Computed values

Y₂InN in Cmcm, No. 63; r2SCAN; shear modulus 65 GPa; Young's modulus 157 GPa